| Crystal | System | Method | Remark | Result |
|---|---|---|---|---|
| gas-phase ion-pair formation e⁻ + MoF5(NHtBu) → MoF4(NHtBu)⁺ + F⁻ + e⁻ | - | r²SCAN-D4//ωB97X-D3(BJ) | not checked against measurements | thermodynamic energy threshold E_thr at 0 K 8.67 eV |
| slab model of the tetragonal ZrO2 (100) surface (P42/nmc, free-standing, 5 cation layers) | indices in the a, b, c = 3.6, 3.6, 5.2 Å setting, adsorbate-free | r²SCAN+rVV10 | the same calculation in HSE06 missed its lab check; the k-mesh can miss a band edge | ionization energy from the bulk VBM averaged over both surfaces 6.06 eV |
| bare m-HfO2(-111) surface | surface Hf atom (bonded to 6 O, and to N of the adsorbate; 0.8 Å below the adsorbate-free surface's top heavy atom; one of 2 alike) beside intact adsorbed HfCp(NMe2)3, at a coverage of 0.76/nm² | r²SCAN+rVV10 | - | shortest Hf–O bond 2.08 Å; longest Hf–O bond length 2.25 Å; bond length between surface Hf and adsorbate N 2.29 Å |
| O vacancy with 2 added H atoms near the amorphous HfO2/amorphous SiO2 interface | at a depth of 0.3 Å in amorphous HfO2 from interface 1 | r2SCAN | one site in one model; a metastable level in HSE06; the glass itself may hold the carrier; the same calculation in HSE06 missed its lab check | E(+2/+1) − E_V, with E_V of amorphous HfO2 3.59 eV; E(+1/0) − E_V, with E_V of amorphous HfO2 0.53 eV; E(0/-1) − E_V, with E_V of amorphous HfO2 4.07 eV |
| S transport along the Σ11 (113)/[1-10] symmetric tilt grain boundary in face-centred cubic Rh | - | r2SCAN | this method missed its lab check | energy of substitutional S relative to the lowest-energy S configuration there 0.01 eV; energy of the S–vacancy complex on Rh sites above the most stable S configuration there 0.73 eV; relative energy of the S interstitial or interstitialcy, referenced to the most stable S state there 0.00 eV |
| bare GaAs(110) surface | surface Ga atom (bonded to 2 As, and to 2 O of the adsorbate; 0.6 Å below the adsorbate-free surface's top heavy atom) beside reacted O3 (split into O2 (on As and Ga) and O (on Ga)), at a coverage of 0.74/nm² | HSE06 ΔSCF on r²SCAN+rVV10 geometries | its lab check passed, but had no case like this; its calibration, in a metal, may not carry over; other products may be lower | Ga 2p3/2 binding energy (referenced to the vacuum level of the adsorbate-free surface, calibrated to one measured line) 1122.43 eV |
| amorphous InGaZnO4 of low density (4.75 g/cm³) | In atom (neighbours O at 2.06, 2.08, 2.10 and 2.23 Å; nearest metal Zn at 3.00 Å; 2.46 Å from the defect) at an O vacancy holding two H (charge +1; as H2; the missing O was bonded to 2 In, 1 Ga and 1 Zn; nearest metals Zn at 2.2 Å, Ga at 2.3 Å, In at 2.6 Å, In at 2.6 Å and Ga at 3.2 Å) | r2SCAN | not checked against measurements; a learned potential made the glass; this method's Ga and In couplings were 30 to 70% too small in two measured radicals; the isotropic part lacks core polarization; this form is never the stable one in HSE06 | ¹¹⁵In Fermi contact hyperfine coupling 149 MHz; ¹¹⁵In hyperfine coupling tensor principal component (smallest in magnitude) 141 MHz; principal ¹¹⁵In hyperfine coupling constant of intermediate magnitude 143 MHz; largest-magnitude principal value of the ¹¹⁵In hyperfine tensor 162 MHz |
| Si0.5Ge0.5(100)-(2×1), one H on each dimer atom, with 4.9 H nm⁻² subsequently substituted by Br | cell area 1.23 nm² | r²SCAN+rVV10 | from a provisional projection; one random arrangement of the alloy | pre-modification mean ICOHP of intact back-bonds to Ge and Si at surface Si sites that receive 1 added Br -5.32 eV; post-modification mean ICOHP of intact back-bonds to Ge and Si at surface Si sites with 1 added Br -5.27 eV |